## hexagonal SrTa4O11 (space group P6322), lead incorporated on the tantalum sublattice (site 2 of 2), 1 in every 8 substituted
HSE06 results
remark: doubtful
net spin moment of the cell: 0.500 μB
largest spin moment on one atom: 0.065 μB

## hexagonal Ta3NiS6 (space group P6322), manganese incorporated on the nickel sublattice, 1 in every 4 substituted
LDA results
density of states within about 0.4 eV of the Fermi level: 0.550 states/eV per atom
spin polarisation near the Fermi level: -0.19 %

## (10-10)-oriented hexagonal Cu11Al surface (space group P-62m), 7.6 Å thin film
HSE06 results
calculated band gap: 0.0 eV

## (010)-oriented orthorhombic CsRbPdSe2 surface (space group Imm2), 7.6 Å thin film
PBEsol results
electron affinity: 2.7 eV